DFT (PBEsol) predicts that monoclinic SrAl2O4 in P2_1, monoclinic (-1.5% equibiaxial strain in (010)) has a threshold energy for strong absorption (10 per micrometer) of 5.698 eV, an optical reflectivity at a wavelength of 589 nm of 7.771 %, a real part of the complex refractive index at 589 nm of 1.773, an extinction coefficient at 589 nm of 0.000, a real part of the complex refractive index at 193 nm of 2.188 and an extinction coefficient at 193 nm of 0.251. When unstrained SrAl2O4 (P21) is measured, the refractive index is 1.649 (at 589 nm, least principal value).
r2SCAN+D3(BJ) gives triclinic CH3N3O2Se in P-1, triclinic (at a pressure of 6 GPa) a lowest optical phonon frequency at Γ (imaginary shown as negative) of 57.97 1/cm.
DFT (r2SCAN) gives ZrTiCo2 in Fm-3m (-1.6% biaxial strain in the (111) plane) an a-axis lattice constant of 6.176 Å, a mass density of 7.248 g cm⁻³, an average nearest-neighbor distance of 2.652 Å, a shortest Zr–X distance (X in the first shell) of 2.663 Å, a longest center-to-vertex distance in the Zr coordination polyhedron of 2.710 Å and a relative change in the (111) interplanar spacing of 1.500 %.
r2SCAN+SOC gives monoclinic AuCuZn4 in C2/m, monoclinic a V/N of 14.0 Å³/atom.
MS0 gives MgBePb2P4 in I-4 a V/N of 23.5 Å³/atom.
DFT (PBEsol) predicts that tetragonal ZnIn2Se4 in P-42m, tetragonal has a mass density of 5.456 g cm⁻³, an average nearest-neighbor distance of 2.504 Å, an a-axis lattice constant of 5.744 Å, a lattice parameter c of 5.635 Å and a mean Zn-site bond distance (CN = 4) of 2.465 Å. Experimentally, ZnIn2Se4 (defect chalcopyrite, I-4) has a density of 5.44 g/cm³.
SCAN predicts that rhombohedral Ba2CoB2O6 in R-3m, rhombohedral has a spin polarisation in the vicinity of the Fermi level of -100 % and a maximum local spin moment of 2.680 μ_B.
hybrid DFT (HSE06) gives tetragonal BaCaMnO4 in I4mm, tetragonal (uniaxial [001] strain of +1%) an a-axis lattice constant of 3.791 Å, a lattice parameter c of 12.95 Å, a mass density of 5.288 g cm⁻³, an average nearest-neighbor distance of 2.076 Å, a shortest Ca–X distance (X in the first shell) of 2.437 Å and a longest center-to-vertex distance in the Ca coordination polyhedron of 2.945 Å.
DFT (r2SCAN) gives tetragonal Co2PdSi2 in P4/mbm, tetragonal (+2.4% equibiaxial strain in (100)) a lattice parameter c of 2.689 Å, a mass density of 7.852 g cm⁻³, an average nearest-neighbor distance of 2.365 Å, a shortest Si–X distance (X in the first shell) of 2.334 Å, a longest center-to-vertex distance in the Si coordination polyhedron of 2.818 Å and a relative change in the (100) interplanar spacing of -1.947 %.
AM05 predicts that alpha-NbO2 in I41/a has a calculated band gap of 0.32 eV. In experiments on NbO2 (I41/a), the band gap is 0.88 eV.
revTPSS predicts that Ti3TaNb2GeSi2 in Ima2 (remark: doubtful: it includes the strain energy of another functional's geometry) has a relative energy vs. Amm2 ordering of -0.193 meV atom⁻¹.
DFT (r2SCAN) predicts that Hf3NbO8 in Cmmm (+2% uniaxial strain along [001]) has a V/N of 10.7 Å³/atom.